Calculated properties

Pb3Si (R3m) by DFT-LDA => elastic Debye temperature θ_D 152.9 K
GeSi7 (P-4m2) by GFN1-xTB (tight binding) => elastic Debye temperature θ_D 497.0 K
YSc2Ga2N5 (R-3m) by GGA-PBEsol => elastic Debye temperature θ_D 587.0 K
PdAl (R-3m) by r²SCAN => elastic Debye temperature θ_D 378.2 K